First-principles data

With HSE06, we obtain for Cs2Tl2ZnF6 (space group C2/m) a calculated least direct gap of 5.06 eV, a calculated band gap with spin-orbit coupling of 4.61 eV and a calculated least direct gap with spin-orbit coupling of 4.91 eV. With HSE06, we obtain for CsCeSnS4 (space group P2_1/m) a calculated band gap of 3.11 eV. Calculations on Zr4PdSn (space group P4/mcc) with r2SCAN yield a reflectance (450 nm) of 46 %, a reflectance (550 nm) of 51 %, a reflectance (633 nm) of 57 % and a reflectance (650 nm) of 57 %. With r2SCAN, we obtain for Y3Au7Al4 (space group C2/m) a states at the Fermi level of 0.43 per eV per atom. With r2SCAN, we obtain for TiTa2Se4 (space group C2/m) a sizes of spin moments (with spin-orbit coupling, Ti) of 1.04 μB and a net spin moment (with spin-orbit coupling) of 1.39 μB per formula unit. Calculations on AuTe2Br (space group Cm) with r2SCAN+rVV10 yield a field gradient Vzz (Br) of 19.4 ×10²¹ V/m², a field gradient's asymmetry (Br) of 0.68, a quadrupole coupling size (Br) of 145 MHz and a highest NQR line (Br) of 77.6 MHz. Calculations on La3Zn4Ga2 (space group C2/m) with r2SCAN yield a states at the Fermi level of 0.59 per eV per atom. With r2SCAN+rVV10, we obtain for BiClF2 (space group Cmcm) an electron density of states mass of 1.1 m_e, an effective density of conduction states at 300 K of 2.8e+19 per cm³, a distance to the next conduction band of 0.13 eV, a hole mass of 1.5 m_e, a hole density of states mass of 5.5 m_e and an effective density of valence states at 300 K of 3.2e+20 per cm³.